Computed values

1. PdS2Br6 in P-1: r2SCAN+rVV10 (remark: doubtful) mean electron mass 0.78 electron masses